Computed values

Q: What does PBE+D3(BJ) give for trigonal As2 Ga2 In1 P1(11-20) surface (No. 156) (8.1 Å film) (remark: doubtful: it includes the strain energy of another functional's geometry)?
A: The E_surf is 0.7 J m-2.

Task: estimate the CHGNet 0.3.0 (machine-learned potential) result for orthorhombic Al1 As2 Ga2 Sb1(010) surface (No. 44) (18.8 Å film).
Answer: E_surf 0.3 J m-2

Task: estimate the MS2 result for cubic B1 N1(110) surface (No. 216) (5.1 Å film) (remark: doubtful: it includes the strain energy of another functional's geometry).
Answer: E_surf 3.0 J m-2

Q: What does r²SCAN+D3(BJ) give for the (0001) surface of Li2MgPb (P63/mmc) (8.6 Å film) (remark: doubtful: it includes the strain energy of another functional's geometry)?
A: The E_surf is 0.4 J m-2.